Computed values

compound  symmetry  functional  result
C15H8Br2N2  P-1  r2SCAN+rVV10  mh at 9° to [100] 3.0 m_0; m* of holes at 13° from the normal to (001) 7.7 m_0
PuMg2H7  P41212  DFT-r2SCAN  hole effective mass mh* in the (001) plane 23 m_0; c-axis hole mass mh,c 19 m_0
ordered Mg0.25Cd0.75O  Pmmm  DFT-r2SCAN  effective hole mass parallel to b 0.49 m_0; hole effective mass along [100] 1.4 m_0; c-axis hole mass mh,c 1.6 m_0
magnesium molybdate  C2/c  r2SCAN+rVV10  hole effective mass along [100] 0.91 m_0; hole effective mass perpendicular to the ab plane 1.3 m_0
C11H11F3O4  C2  r2SCAN+rVV10  effective hole mass parallel to b 2.8 m_0
C7H5F2NO2  P212121  r2SCAN+rVV10  hole effective mass along [100] 9.5 m_0; effective hole mass parallel to b 23 m_0; c-axis hole mass mh,c 46 m_0
C5H9N2O4P  P21  r2SCAN+rVV10  effective hole mass parallel to b 2.4 m_0
Cs2TiIBr5  I4mm  r2SCAN+rVV10  hole effective mass mh* in the (001) plane 1.6 m_0; c-axis hole mass mh,c 0.75 m_0
Gd3YV4O16  C222  DFT-r2SCAN  effective hole mass parallel to b 4.0 m_0; c-axis hole mass mh,c 4.5 m_0; hole effective mass along [100] 7.8 m_0
Li5USe5  C2/m  DFT-r2SCAN  effective hole mass parallel to b 2.1 m_0; effective mass of holes at 21° to the c-axis 3.0 m_0; hole mass along an axis tilted 5° from [101] 3.9 m_0
Ba2Zr6BCl17  I4/m  r2SCAN+rVV10  hole effective mass mh* in the (001) plane 36 m_0; c-axis hole mass mh,c 0.90 m_0
Y2TiTe4  C2/m  r2SCAN+rVV10  m* of holes at 17° from the normal to (001) 0.76 m_0; effective hole mass parallel to b 1.2 m_0; mh at 17° to [100] 1.4 m_0
NaHgPO4  Cmcm  DFT-r2SCAN  c-axis hole mass mh,c 1.9 m_0; effective hole mass parallel to b 3.2 m_0; hole effective mass along [100] 3.4 m_0
CaEu2V2O8  R-3m  DFT-r2SCAN  c-axis hole mass mh,c 41 m_0
K2HgF4  Fdd2  DFT-r2SCAN  effective hole mass parallel to b 3.5 m_0; hole effective mass along [100] 3.9 m_0
YAgSnS3  C2/m  DFT-r2SCAN  effective hole mass parallel to b 0.22 m_0; hole effective mass perpendicular to the ab plane 0.49 m_0; hole effective mass along [100] 0.75 m_0